Calculated properties

4H-silicon carbide, C_Si-Cl_C, 4H phase, S = 1/2 center at the Si h site and C k site, net charge +2 e, local symmetry close to Cs
functional: HSE06
net unpaired spin on all carbon atoms combined: 0.70 electrons
net unpaired spin on all chlorine atoms combined: 0.02 electrons
net unpaired spin on all silicon atoms combined: 0.28 electrons

m-zirconia, C_O-C_O, net charge +1, electron spin 1/2, host O sites with 3 bonds to Zr averaging 2.09 Å and 3 averaging 2.09 Å, symmetry close to C1
functional: HSE06
net unpaired spin on all carbon atoms combined: 0.48 electrons
net unpaired spin on all oxygen atoms combined: 0.17 electrons
net unpaired spin on all zirconium atoms combined: 0.35 electrons